When a free-standing (111) slab of polar orthorhombic (Pca21) HfO2 with 6 cation layers (P ∥ c, 1×2 supercell of area 90 Å², 2 OH⁻/H⁺ adsorbate pairs on the +/− polar faces, 2 La on Hf sites plus 1 V_O, dopants in the first cation layer at the + face) is calculated with r2SCAN+rVV10 (remark: not checked against measurements; sensitive to the arrangement of H), the change in the vacuum level difference across the slab relative to the undoped slab (positively polarised face minus negatively polarised face) is -0.26 eV.
When a t-ZrO2 (101) slab in vacuum (P42/nmc, 6 cation layers) (indexed on a 3.6 × 3.6 × 5.2 Å cell, with 2 H2O taken up on each face, doped with 1 Si for Zr per 45 Å² cell, dopants in the outermost cation layer) is calculated with LDA on r2SCAN+rVV10 geometries (remark: not checked against measurements; sensitive to the arrangement of H), the change in vacuum-level discontinuity on dopant incorporation (surface near the dopants minus remote surface) is 0.07 eV.